1. dissociation step SiOC(CF3)(CHC(CF3)(O))(a) → hfac(a) + Si(a) at the (111) face of Cu, hfac: hexafluoroacetylacetonate: rev-vdW-DF2 (remark: this method missed its lab check; only an estimate, as no saddle converged) forward activation barrier from the adsorbed reactant 0.41 eV
2. reaction Mo((CH3)3CN)(NH2)* → Mo((CH3)3CN)* + NH2* on Mo/N-terminated β-Mo2N(001): optB88-vdW//rev-vdW-DF2 (remark: the same calculation in rev-vdW-DF2 missed its lab check; the program warned about an electronic state) forward activation barrier from the adsorbed reactant 1.33 eV
3. the reaction CH2CO* → CH2* + CO* on Mo(111): rev-vdW-DF2 (remark: this method missed its lab check) forward activation barrier from the adsorbed reactant 0.54 eV, transition-state energy referenced to the vapour-phase reactant -2.13 eV
4. loss of one H atom from adsorbed CH3C(CH)N to the surface, forming CH2C(CH)N* and H*, on Si-terminated CoSi2(111): rev-vdW-DF2 (remark: this method missed its lab check) forward activation barrier from the adsorbed reactant 1.16 eV
5. decomposition of adsorbed OH to H and O adatoms over Ru/Si-terminated RuSi(110) (CsCl prototype): optB88-vdW//rev-vdW-DF2 (remark: the same calculation in rev-vdW-DF2 missed its lab check) forward activation barrier from the adsorbed reactant 1.34 eV
6. loss of one H atom from adsorbed SiH2N(CH3)2 to the surface, forming SiHN(CH3)2* and H*, on Si-terminated NiSi2(111): r²SCAN+rVV10//rev-vdW-DF2 (remark: the same calculation in rev-vdW-DF2 missed its lab check) forward activation barrier from the adsorbed reactant 0.64 eV
7. AlCl3I* → AlCl2I* + Cl* on Al/Sc-terminated Al3Sc(111): rev-vdW-DF2 (remark: this method missed its lab check) forward activation barrier from the adsorbed reactant 0.18 eV
8. reaction CH2NH* → CH2* + NH* on Ni-terminated δ-Ni2Si(100) (axes b < a < c): rev-vdW-DF2 (remark: this method missed its lab check) forward activation barrier from the adsorbed reactant 1.42 eV, transition-state energy referenced to the vapour-phase reactant -0.13 eV
9. reaction Rh(CH3C(O)CHC(CH2)O)(acac)2* → Rh(acac)2* + CH3C(O)CHC(CH2)O* on Rh(211), acac: acetylacetonate: rev-vdW-DF2 (remark: this method missed its lab check) forward activation barrier from the adsorbed reactant 0.84 eV
10. reaction Ru(acac)(CO)2* → Ru(acac)(CO)* + CO* on Ru(10-11), acac: acetylacetonate: RPBE//rev-vdW-DF2 (remark: only an estimate, as no saddle converged) forward activation barrier from the adsorbed reactant 0.03 eV
11. Hf(NH2)Cl* → Hf(NH)Cl* + H* on Hf/N-terminated HfN(100): rev-vdW-DF2 (remark: this method missed its lab check; the program warned about an electronic state; the barrier may be too low, as DFT didn't follow the whole path) forward activation barrier from the adsorbed reactant 0.81 eV
12. loss of one Cl atom from adsorbed Al(CH3)2Cl to the surface, forming Al(CH3)2* and Cl*, on Al-terminated Al3Ti(110): rev-vdW-DF2 (remark: this method missed its lab check; an adsorbate has partly split; only an estimate, as no saddle converged; the top lies below the separated reactants or products) forward activation barrier from the adsorbed reactant -0.05 eV
13. the reaction CHNH* → CNH* + H* on Si-terminated PtSi(011) (axes b < a < c): optB88-vdW//rev-vdW-DF2 (remark: the same calculation in rev-vdW-DF2 missed its lab check) forward activation barrier from the adsorbed reactant 1.44 eV
14. SiCl2I2* → SiClI2* + Cl* on the Si-terminated (10-11) surface of hexagonal MoSi2: RPBE//rev-vdW-DF2 (remark: an earlier saddle may be higher; the reactant is unbound in this method, so this means little) forward activation barrier from the adsorbed reactant 0.84 eV
15. the reaction Ti(CH3CH(CH3)O)* → Ti* + CH3CH(CH3)O* on Si-terminated C49-TiSi2(021) (axes a < c < b): rev-vdW-DF2 (remark: this method missed its lab check; the saddle has no imaginary mode on a rigid slab) forward activation barrier from the adsorbed reactant 1.58 eV
16. reaction Ir(Cp)* → Ir(cyclo[CCHCHCHCH])* + H* on Al/Ir-terminated IrAl(110): RPBE//rev-vdW-DF2 forward activation barrier from the adsorbed reactant 1.35 eV
17. surface reaction CHCHCHCCH_ads → CHCHCHC_ads + CH_ads at the Co/Si-terminated (100) surface of CoSi: optB88-vdW//rev-vdW-DF2 (remark: the same calculation in rev-vdW-DF2 missed its lab check) forward activation barrier from the adsorbed reactant 1.28 eV
18. the reaction NH3* → NH2* + H* on Ir(111) precovered with 3.1 acac per nm², 1.61 nm² cell, acac: acetylacetonate: RPBE//rev-vdW-DF2 (remark: the layer rearranges into a higher form than its reference, and a lower one may exist; the layer has a lower arrangement that the search missed; the layer rearranges into a lower form than its reference; the search may have missed a lower arrangement of the layer) forward activation barrier from the adsorbed reactant 1.43 eV
19. CH3CH(CH2)OH* dissociation to CH3C(CH2)OH* + H* at the (0001) surface of cobalt: optB88-vdW//rev-vdW-DF2 (remark: the same calculation in rev-vdW-DF2 missed its lab check) forward activation barrier from the adsorbed reactant 0.33 eV
20. the reaction Al(iPr-amd)(C2H5)2* → Al(iPr-amd)(C2H5)* + C2H5* on Al/Co-terminated CoAl(110), iPr-amd: N,N'-diisopropylacetamidinate: rev-vdW-DF2 (remark: this method missed its lab check; the saddle has no imaginary mode on a rigid slab) forward activation barrier from the adsorbed reactant 0.21 eV, transition-state energy referenced to the vapour-phase reactant -1.20 eV
21. step cyclo[C(CH)CCCHCH]_ads → CHCCHCHCC_ads on the IrSi(011) slab terminated by Si (bulk cell axes b < a < c): rev-vdW-DF2 (remark: this method missed its lab check; the barrier may be too low, as DFT didn't follow the whole path) forward activation barrier from the adsorbed reactant 1.98 eV
22. the reaction CHC* → CH* + C* on Si-terminated MnP-type RhSi(011) (axes b < a < c): RPBE//rev-vdW-DF2 forward activation barrier from the adsorbed reactant 2.67 eV
23. the reaction Al(N(CH3)2)2F* → Al(N(CH3)2)2* + F* on Al-terminated Al3Ta(110): RPBE//rev-vdW-DF2 forward activation barrier from the adsorbed reactant 0.70 eV, transition-state energy referenced to the vapour-phase reactant -0.96 eV
24. CH3CH2C_ad → CH3CHC_ad + H_ad on the (010) facet of ScSi terminated by both Sc and Si (axis lengths c < a < b): optB88-vdW//rev-vdW-DF2 (remark: the same calculation in rev-vdW-DF2 missed its lab check; the program warned about an electronic state) forward activation barrier from the adsorbed reactant 0.67 eV